First-principles data

DFT (PBEsol) predicts that a sheet of TiMo2S6 has a WF of 5.7 eV.
GW (G0W0 from PBE) predicts that TiHfSrBaO6 [Pmm2, orthorhombic] has a theoretical direct gap E_g,dir of 4.333 eV.
r2SCAN+D3(BJ) gives KCl (potassium chloride) (at 3 GPa) an average electron effective mass of 0.43 m_0. When KCl (rock salt, Fm-3m) at ambient pressure is measured, the electron mass is 0.92 m_e (polaron mass).
DFT (PBEsol) gives CsPbIF2 [P4/mmm] a theoretical band gap E_g of 2.0 eV.
PBE0@PBE predicts that Zn3MgS2Se2 [P3m1, trigonal] (+3% uniaxial strain along [1-100]) has a theoretical band gap E_g of 3.3 eV.
PBE+D3(BJ) gives GaIn3Se3S [P3m1, trigonal] (-4.5% biaxial strain in the (0001) plane) a volume of 25 Å3/atom.
DFT (PBE) gives Rh3La7 [P63mc, hexagonal] (on the lattice of La7Ni3) a nearest-neighbor distance averaged over all atoms of 2.895 Å and an average distance from the Rh site to its 6 nearest neighbors of 2.953 Å.
DFT (PBEsol) gives SnTi2 [P63/mmc, hexagonal] (+1% biaxial strain in the (0001) plane) (remark: doubtful) a mean density of states in a window of roughly ±0.2 eV centred on E_F of 0.635 states/eV per atom.
PBE+D3(BJ) gives t-tellurium (+3% shear strain between [1-100] and [0001]) a min. optical phonon freq. at Γ (imag. as negative) of 80.33 1/cm.
rev-vdW-DF2 predicts that N2PCl [P3m1, trigonal] has a density of 3.461 g cm⁻³, a nearest-neighbor distance averaged over all atoms of 2.008 Å, an a-axis lattice constant of 2.808 Å, a c-axis length of 19.90 Å and an average distance from the N site to its first coordination shell of 1.960 Å.
DFT (PBE) predicts that HfZrGeSnO8 [I-4, tetragonal] has a theoretical band gap E_g of 3.2 eV.
DFT (PBE) gives Sr2PbMoO6 [Fm-3m] (at 4.5 GPa) a volume of 16 Å3/atom.